Simulation summary

formula & system & theory & density of states within about 0.4 eV of the Fermi level [states/eV per atom] \\
\hline
AlB2-type ZrB$_{2}$ & Sb$_\text{Zr}$ defect, 4.17% Sb & DFT (PBEsol) & 0.122 \\